Computed values

Compound; Symmetry; Case; experiment; Method; Remark; Result
NiAs-type NiTe; -; -3% uniaxial strain along [0001], other dimensions held; -; DFT-r2SCAN; -; near-Fermi-level density of states (DOS, window half-width ≈ 0.2 eV) 0.566 states/eV per atom
PbMgF₆; P4/mmm; at 4.5 GPa; -; DFT-PBEsol; -; near-Fermi-level density of states (DOS, window half-width ≈ 0.2 eV) 0.297 states/eV per atom
Mg2ZnSn2; P2/c; -; -; DFT-PBEsol; doubtful; near-Fermi-level density of states (DOS, window half-width ≈ 0.2 eV) 0.372 states/eV per atom
Zn₂ScAu; Fm3̄m; on the lattice of AuAgZn2; -; DFT-PBEsol; -; "near-Fermi-level density of states (DOS, window half-width ≈ 0.2 eV) 0.292 states/eV per atom; avg. Fermi velocity vF 6.614 10⁵ m/s"
BiCd₂; P6/mmm; -; -; LAK; doubtful; near-Fermi-level density of states (DOS, window half-width ≈ 0.2 eV) 0.462 states/eV per atom
AlCu; Pm3̄m; -; -; DFT-PBEsol; -; "near-Fermi-level density of states (DOS, window half-width ≈ 0.2 eV) 0.321 states/eV per atom; avg. Fermi velocity vF 8.944 10⁵ m/s"
CdSnS₂; P4/mmm; on the lattice of SnGeS2; -; DFT-PBEsol; -; near-Fermi-level density of states (DOS, window half-width ≈ 0.2 eV) 0.191 states/eV per atom
FeNi; C2/m; -1.5% biaxial strain in the (001) plane; unstrained Fe0.5Ni0.5 (alloy, Fm-3m): ordered moment = 2.6 μB (for Fe, neutron diffraction and magnetometry); DFT (LDA); -; "near-Fermi-level density of states (DOS, window half-width ≈ 0.2 eV) 0.845 states/eV per atom; avg. Fermi velocity vF 3.141 10⁵ m/s; spin polarization P close to the Fermi level -60.13 %; maximum local spin moment 2.641 μB"
Bi₂Ni; C2/m; -2.4% biaxial strain in the (001) plane; -; DFT-PBE; -; "near-Fermi-level density of states (DOS, window half-width ≈ 0.2 eV) 0.475 states/eV per atom; E_strain 7.530 meV per atom; mean in-plane normal stress in the tension-positive convention -2.081 GPa"
TiS₂; P3̄m1; +3% biaxial strain in the (0001) plane; -; optB88-vdW; doubtful; near-Fermi-level density of states (DOS, window half-width ≈ 0.2 eV) 0.119 states/eV per atom
In₂KCAs; P4mm; on the lattice of KIn2CP; -; DFT-PBEsol; doubtful; near-Fermi-level density of states (DOS, window half-width ≈ 0.2 eV) 0.157 states/eV per atom
ZrPbTe₃; P6₃/mmc; -; -; PW91; doubtful; near-Fermi-level density of states (DOS, window half-width ≈ 0.2 eV) 0.433 states/eV per atom
κ-AlFe₃C; -; -; -; DFT (LDA); -; "near-Fermi-level density of states (DOS, window half-width ≈ 0.2 eV) 0.892 states/eV per atom; spin polarization P close to the Fermi level -63.87 %; maximum local spin moment 1.124 μB"
ZrTi₂SrO₆; P4/mmm; at 12 GPa; -; DFT-r2SCAN; -; near-Fermi-level density of states (DOS, window half-width ≈ 0.2 eV) 0.451 states/eV per atom
Li; Fm3̄m; -; Li (bcc, Im-3m): shear modulus = 4.3 GPa, Young's modulus = 11.5 GPa; DFT-PBE; -; "near-Fermi-level density of states (DOS, window half-width ≈ 0.2 eV) 0.499 states/eV per atom; avg. Fermi velocity vF 7.935 10⁵ m/s; G_Hill 5.63 GPa; Hill-averaged Young's modulus 14.86 GPa; elastic stiffness c11 16.27 GPa; elastic stiffness c12 12.60 GPa"
Au₂Pd; Cmcm; -; -; DFT-PBE; -; near-Fermi-level density of states (DOS, window half-width ≈ 0.2 eV) 0.319 states/eV per atom